Calculated properties

HSE06 predicts that near-interface V_P, fully strained (pseudomorphic) In0.5Ga0.5P on GaAs(001) (z = 3.5 Å into In0.5Ga0.5P, with z = 0 at interface 1, site surrounded by 2 Ga and 2 In nearest neighbours) (remark: one site in one model; one charge is only metastable; includes a wider rearrangement of the stack; not converged with the cell's size; this method missed its lab check) has a thermodynamic charge-state transition energy (-2/-3) from the valence band top of In0.5Ga0.5P of 1.68 eV and a conduction band minimum of In0.5Ga0.5P minus the (-2/-3) charge transition level of 0.08 eV.